Computed values

According to PBE, Sn2TaS5Se in No. 8 has a density of states N(E) averaged over approximately EF ± 0.2 eV of 0.211 states/eV per atom.

According to r2SCAN, NiPdGe in No. 38 has a density of states N(E) averaged over approximately EF ± 0.2 eV of 0.265 states/eV per atom.

According to PBE, the (11-20) surface of PdFe in No. 166 (4.0 Å thin film) has a density of states N(E) averaged over approximately EF ± 0.2 eV of 0.952 states/eV per atom, a near-EF spin polarization of -64.31 % and a max. atomic spin moment ms of 3.116 μB.

According to LDA, IrCu in P-6m2 has a density of states N(E) averaged over approximately EF ± 0.2 eV of 1.189 states/eV per atom and a mean Fermi velocity ⟨vF⟩ of 3.022 10⁵ m/s.

At the LDA level, the (111) surface of L12 Cu3Pd (4.3 Å thin film) shows a density of states N(E) averaged over approximately EF ± 0.2 eV of 0.434 states/eV per atom.

At the PBE level, ordered Hf0.5Ti0.5N in No. 123 shows a density of states N(E) averaged over approximately EF ± 0.2 eV of 0.407 states/eV per atom and a mean Fermi velocity ⟨vF⟩ of 7.360 10⁵ m/s.

At the optB88-vdW level, a sheet of MoReS2Se2 in Cm (1 layer) shows a density of states N(E) averaged over approximately EF ± 0.2 eV of 0.481 states/eV per atom.

According to LDA, the (100) surface of MnFeNi2 in I-4m2 (3.6 Å film) has a density of states N(E) averaged over approximately EF ± 0.2 eV of 1.065 states/eV per atom and a max. atomic spin moment ms of 4.275 μB.

At the optB86b-vdW level, a film, in (100) orientation, of IrSi (~8 Å thick, outermost Si replaced by Cu) shows a density of states N(E) averaged over approximately EF ± 0.2 eV of 0.645 states/eV per atom.

At the PBEsol level, the (11-20) surface of Pb2Mg in No. 187 (6.9 Å thin film) shows a density of states N(E) averaged over approximately EF ± 0.2 eV of 0.417 states/eV per atom.

At the r2SCAN level, the (11-20) surface of CuCo2Ta in No. 156 (5.3 Å thin film) shows a density of states N(E) averaged over approximately EF ± 0.2 eV of 0.746 states/eV per atom, a near-EF spin polarization of -42.78 % and a max. atomic spin moment ms of 1.954 μB.

According to PBE, ordered Hf0.2Ti0.8N in No. 71 has a density of states N(E) averaged over approximately EF ± 0.2 eV of 0.399 states/eV per atom.

At the PBE level, the (11-20) surface of hcp Re in P63/mmc (4.1 Å film) shows a density of states N(E) averaged over approximately EF ± 0.2 eV of 1.177 states/eV per atom.

At the PBE level, the (100) surface of Fe2BaS4 in No. 87 (7.3 Å thin film) (remark: doubtful) shows a density of states N(E) averaged over approximately EF ± 0.2 eV of 0.959 states/eV per atom.

According to WC, Pd3Pt2 in No. 12 has a density of states N(E) averaged over approximately EF ± 0.2 eV of 2.009 states/eV per atom.

At the r2SCAN level, the (101) surface of Fe2CsAs2 in No. 139 (3.6 Å thin film) shows a density of states N(E) averaged over approximately EF ± 0.2 eV of 0.646 states/eV per atom, a near-EF spin polarization of -65.49 % and a max. atomic spin moment ms of 2.366 μB.